Computed values

RPBE on r2SCAN geometries predicts that In diffusion by exchange with a vacancy in molybdenum mononitride (MoN) [Pnma, No. 62] (replacing molybdenum, paired with a molybdenum vacancy, axes b < c < a, rich limits from the pure elements or spontaneous vacancy formation, competing compounds not considered) (remark: the same calculation in r2SCAN missed its lab check; the perfect host can distort, which makes this less sure; a structure wasn't relaxed in its final electronic state; diffusion in real samples may be far faster) has an activation energy of diffusion with equilibrium vacancies (Mo-rich) of 2.76 eV and an activation energy of diffusion with equilibrium vacancies (N-rich) of 2.32 eV.